- α-GaN, defect pair of iron at the gallium position and a vacancy on the gallium sublattice, M_tot = 5 μ_B at q = -1, M_tot = 6 μ_B at q = -2: DD-r2SCAN (remark: may be a broken-symmetry spin state; the spin is unsure; such values missed their lab check) structural relaxation energy of the q = -1 state from the atomic positions of the q = -2 state 0.48 eV, Huang–Rhys factor for lattice relaxation after the charge-state change -2 → -1, evaluated in charge state -1 9.9, 1D effective phonon energy ħΩ, charge -1, -1/-2 CCD 41 meV, structural relaxation energy of the q = -2 state from the atomic positions of the q = -1 state 0.51 eV, Huang–Rhys factor for lattice relaxation after the charge-state change -1 → -2, evaluated in charge state -2 10, 1D effective phonon energy ħΩ, charge -2, -1/-2 CCD 43 meV
- rearranged form of amorphous Al2O3 with F, then modified (O replaced by 2 F: 0.9 per nm²), recoil ejection of AlF2 from the surface, kick along the outward normal to the group AlF2 as a whole, which has 2 Al-O bonds to the surface and whose Al lies 1.32 Å below the highest atom, 1.11 nm² cell at 0 K, one trajectory after a recoil of 15.64 eV: r2SCAN molecular dynamics (remark: a learned potential made the glass) magnetic moment summed over the atomic spheres of the AlF₂ at 7.93 fs 0.00 μ_B, magnetic moment summed over the atomic spheres of the AlF₂ at 16 fs 0.00 μ_B, magnetic moment summed over the atomic spheres of the AlF₂ at 24.36 fs 0.00 μ_B, magnetic moment summed over the atomic spheres of the AlF₂ at 33.17 fs 0.00 μ_B, magnetic moment summed over the atomic spheres of the AlF₂ at 42.67 fs 0.00 μ_B, magnetic moment summed over the atomic spheres of the AlF₂ at 55.31 fs 0.00 μ_B
- amorphous In-Ga-Zn-O (In:Ga:Zn = 2:1:2), O atom (bonded to 1 In and 2 Ga; 3.19 Å from the defect) at an O vacancy (charge +2; the missing O was bonded to 2 In and 1 Ga; nearest metals Ga at 2.0 Å, In at 2.4 Å, In at 2.4 Å, Zn at 3.1 Å and Ga at 3.3 Å): r2SCAN (remark: such values missed their lab check; a learned potential made the glass) ¹⁷O QCC (C_Q) 5.03 MHz, quadrupolar asymmetry 0.56
- the gas-phase protolysis SnCl2 + H2O2 → Sn(OOH)Cl + HCl: collision-limit rate theory on r2SCAN-D4//ωB97X-D3(BJ) (remark: the same calculation in ωB97M-V missed its lab check on rates; no saddle was found, and the real rate may be far lower; a second search found a slower path, over a saddle) log10 rate constant (upper bound, cm3 molecule-1 s-1, 100 °C, high-P limit) -16.1, log10 rate constant (upper bound, cm3 molecule-1 s-1, 200 °C, high-P limit) -14.8, log10 rate constant (upper bound, cm3 molecule-1 s-1, 300 °C, high-P limit) -13.9, log10 rate constant (upper bound, cm3 molecule-1 s-1, 400 °C, high-P limit) -13.3